Task: estimate the TM result for ordered Ba0.5Ca0.5Ge2Se5 (P1).
Answer: mean electron effective mass 0.40 m_e

Q: What does vdW-DF3-opt1 give for AgSn4 (I4/mmm)?
A: The volume is 25 Å³/atom.

Task: estimate the DFT-r2SCAN result for FOTb (P4/nmm).
Answer: volume 12 Å³/atom

Task: estimate the PBEsol+D4+SOC result for Al4PAsSb2 (Pmm2).
Answer: longitudinal speed of sound in a polycrystal 5.417 km/s, transverse speed of sound in a polycrystal 2.972 km/s and elastic Debye temperature 338.7 K

Task: estimate the DFT-HSE06 result for FeAsSe (P21/c) (remark: without LO-TO splitting).
Answer: highest zone-center phonon frequency 377 cm-1

Q: What does rev-vdW-DF2 give for PdSr2 (Fm-3m)?
A: The longitudinal speed of sound in a polycrystal is 3.132 km/s, the transverse speed of sound in a polycrystal is 1.580 km/s and the elastic Debye temperature is 162.9 K.

Task: estimate the DFT-PBEsol result for BrHIn (Immm) (remark: without LO-TO splitting).
Answer: highest zone-center phonon frequency 4123 cm-1

Q: What does DFT-r2SCAN give for BiKO6Ti2 (P4mm)?
A: The lowest optical phonon at the zone centre (negative if imaginary) is 82.72 cm⁻¹, the mean electronic relative permittivity is 5.170 and the long-wavelength refractive index (mean over directions) is 2.274.

Q: What does PBEsol on HSE06 bands with spin–orbit coupling give for rock-salt AlN (+1.6% uniaxial strain along [111])?
A: The electron mobility at 300 K (mean over directions) is 702.3 cm²/(V s), the electron mobility at 300 K (along the stress) is 855.5 cm²/(V s), the electron mobility at 300 K (across the stress, on average) is 625.7 cm²/(V s), the hole mobility at 300 K (mean over directions) is 91.08 cm²/(V s), the hole mobility at 300 K (along the stress) is 32.89 cm²/(V s) and the hole mobility at 300 K (across the stress, on average) is 120.2 cm²/(V s).
Experimentally, unstrained AlN (P63mc) has an electron mobility of 426 cm²/(V s). Experimentally, unstrained AlN (wurtzite, P63mc) has a hole mobility of 14 cm²/(V s) (300 K, intrinsic).

Task: estimate the MACE-MPA-0 (machine-learned potential) result for Ag2Br3Cl2Cs3 (I4/mmm).
Answer: formation energy -1.4 eV/atom

Task: estimate the DFT-HSE06 result for Cu2Y3Zn (P4/mmm).
Answer: density of states within about 0.2 eV of the Fermi level 0.476 states/eV per atom

Q: What does DFT-r2SCAN give for MgCdZn2O4 (I-4m2) (remark: doubtful)?
A: The hole mass (harmonic mean over directions) is 0.692 m_e.

Task: estimate the DFT-r2SCAN result for ordered TiMnAl1.5Ga0.5 (I4mm) (remark: doubtful).
Answer: formation energy -0.4 eV/atom

Q: What does DFT-PBEsol give for LaO2ScSe2 (Aea2)?
A: The volume is 18 Å³/atom.

Q: What does DFT-PBEsol give for C3MoTa2V3 (P3m1)?
A: The formation energy is -0.5 eV/atom.

Q: What does DFT-PBEsol give for Na2HOCl (P21/m)?
A: The volume is 15 Å³/atom.

Q: What does DFT-PBEsol give for CoIrMo2Ru2Si6 (Fmm2) (+2.4% shear strain between [010] and [001])?
A: The density of states within about 0.4 eV of the Fermi level is 0.447 states/eV per atom, the energy relative to the unstrained cell is 0.899 meV/atom and the shear stress is 0.871 GPa.

Task: estimate the DFT-HSE06 result for As2BaCdSr (Cmc2_1) (-3% biaxial strain in the (001) plane).
Answer: lowest optical phonon at the zone centre (negative if imaginary) 62.61 cm⁻¹

Q: What does DFT (LDA) give for AlBInP3 (Pmn2_1)?
A: The hole mass (harmonic mean over directions) is 0.293 m_e.

Task: estimate the SevenNet-l3i5 (machine-learned potential) result for IrAl5 (I4/mcm).
Answer: formation energy -0.5 eV/atom

Q: What does DFT-PBEsol give for ordered Na0.75Li0.25H (Pm-3m)?
A: The volume is 13 Å³/atom.

Task: estimate the HSE06+D3(BJ) result for dehydroxylated pyrophyllite (Al2O11Si4).
Answer: formation energy -3.0 eV/atom

Task: estimate the r2SCAN+D4 result for ordered ZnIn1.5Ga0.5O4 (R-3m).
Answer: formation energy -1.8 eV/atom

Q: What does DFT-HSE06 give for Re2CoSn3 (Cmmm) (on the lattice of Mn2CoSn3)?
A: The net magnetic moment is 0.5 μB/atom.